Pm-3m NdB6(111) on Fm-3m Cu(111), fit 2 by r²SCAN+rVV10 => ideal work of separation 2.25 J/m^2, minimum interfacial distance 2.05 Å, CPD -0.747 eV
film of LaOCl (001) on KZnF3 (100) by r²SCAN+rVV10 => ideal work of separation 0.548 J/m^2, minimum interfacial distance 2.52 Å, interface dipole -0.987 eV
Fm-3m Ag(110) on P63/mmc YSF(10-10), fit 2 by r²SCAN+rVV10 (remark: this method failed a lab check: work of separation) => ideal work of separation 0.525 J/m^2
film of AgBr (100) on SrHfO3 (101), lattice match 2 by r²SCAN+rVV10 => ideal work of separation 1.00 J/m^2, minimum interfacial distance 2.37 Å, interface dipole 1.34 eV